We ran optB88-vdW//rev-vdW-DF2 on C2H5* → CH3CH* + H* on C49 TiSi2(021) (Si-terminated, a < c < b setting) (remark: the same calculation in rev-vdW-DF2 missed its lab check) and found that its barrier height from the adsorbed reactant to the transition state is 0.96 eV.
When the reaction SiCl2N(C(CH3)(NCH3))(CH3)* → SiClN(C(CH3)(NCH3))(CH3)* + Cl* on Ru/Si-terminated CsCl-type RuSi(110) is calculated with r2SCAN+rVV10//rev-vdW-DF2 (remark: the same calculation in rev-vdW-DF2 missed its lab check), the barrier height from the adsorbed reactant to the transition state is 0.78 eV.
When SiCl3CH3* dissociation into CH3* and SiCl3* on Mo(110) is calculated with r2SCAN+rVV10//rev-vdW-DF2 (remark: the same calculation in rev-vdW-DF2 missed its lab check; the path may rise further; only an estimate, as no saddle converged; further bonds break past the saddle), the barrier height from the adsorbed reactant to the transition state is 0.12 eV and the energy of the activated complex relative to the reactant in the gas phase is -0.68 eV.
When the surface reaction CN(ads) → C(ads) + N(ads) on Ru(0001) with CN preadsorbed at a coverage of 3.9 nm⁻² (slab area 1.02 × 10⁻¹⁴ cm² per cell) is calculated with r2SCAN+rVV10//rev-vdW-DF2 (remark: the same calculation in rev-vdW-DF2 missed its lab check on clean surfaces' barriers), the barrier height from the adsorbed reactant to the transition state is 1.55 eV, the activation barrier for the back reaction starting from separately adsorbed products is 2.20 eV and the ΔEa,app (covered − clean), with gas-phase reference states is 0.68 eV.
When the reaction Ta(HI)NI* → TaNI* + HI* on N-terminated ε-TaN(10-11) is calculated with RPBE//rev-vdW-DF2, the barrier height from the adsorbed reactant to the transition state is 0.67 eV.
When dissociation of adsorbed SiF4 into adsorbed SiF3 and an adsorbed F atom on Si-terminated IrSi(011) (axes b < a < c) is calculated with r2SCAN+rVV10//rev-vdW-DF2 (remark: the same calculation in rev-vdW-DF2 missed its lab check), the barrier height from the adsorbed reactant to the transition state is 0.52 eV and the energy of the activated complex relative to the reactant in the gas phase is 0.19 eV.
We ran optB88-vdW//rev-vdW-DF2 on the reaction CHC* → C2* + H* on Si-terminated Mo3Si(110) (remark: the same calculation in rev-vdW-DF2 missed its lab check) and found that its barrier height from the adsorbed reactant to the transition state is 0.98 eV.
When CHOH* → CH* + OH* on Si-terminated CoSi2(111) is calculated with RPBE//rev-vdW-DF2, the barrier height from the adsorbed reactant to the transition state is 0.57 eV.